[vdW-DF-cx] Y3Se4 [R3m]: volume = 26.4 Å³ per atom